* AgGaTe₂(112̄0) slab [R3m, #160], 11.1-Å-thick slab: HSE06 (remark: doubtful: it includes the strain energy of another functional's geometry) specific surface energy 0.08 J/m²
* Ni3Sn4 [R-3m], (0001) surface, 8.7 Å film: PBEsol specific surface energy 0.90 J/m²